DFT results

[r2SCAN] amorphous In-Ga-Zn-O (In:Ga:Zn = 2:2:1), In atom (bonded to 5 O at 2.03 to 2.21 Å), defect-free, quenched sample 6 (remark: such values missed their lab check, which had only other elements; a learned potential made the glass): C_Q (e²qQ/h) of ¹¹⁵In = 333 MHz, quadrupolar asymmetry = 0.78
[r2SCAN] Ti at the Σ9 (221)[1-10] symmetric tilt grain boundary in fcc Rh, substituting for Rh, 1.15 solute atoms per nm²: nearest-neighbor Ti-Rh distance (shortest) = 2.62 angstrom, net atomic charge of the Ti solute from Bader analysis = 1.56 e, segregation-induced normal expansion of the grain boundary, relative to the undecorated boundary = 0.01 angstrom
[r2SCAN+rVV10] free-standing (112) slab of tetragonal (P42/nmc) Hf0.5Zr0.5O2 with 8 cation layers, indexed on a 3.6 × 3.6 × 5.2 Å cell, Hf and Zr in alternate planes, at +1.5% biaxial strain, bare (remark: not checked against measurements; it may have no barrier to the lower form; only metastable): cation-plane spacing d(1–2), numbered from the outermost plane, mean of top and bottom = 1.628 angstrom, cation-plane spacing d(2–3), numbered from the outermost plane, mean of top and bottom = 1.831 angstrom, cation-plane spacing d(3–4), numbered from the outermost plane, mean of top and bottom = 1.718 angstrom, cation-plane spacing d(4–5), numbered from the outermost plane, mean of top and bottom = 1.878 angstrom
[r2SCAN+rVV10] unsupported (011) nanosheet comprising 3 cationic layers of orthorhombic Pca21-ZrO2, polar axis c, bare, faces named by its polarization as cut (remark: this method missed its lab check; the film left that phase as it relaxed, and what it became depends on the search): deviation of the cation interplanar spacing d_1,2 from its bulk value (planes indexed from the surface with positive polarization charge) = -1.3 %, deviation of the cation interplanar spacing d_2,3 from its bulk value (planes indexed from the surface with positive polarization charge) = -11.7 %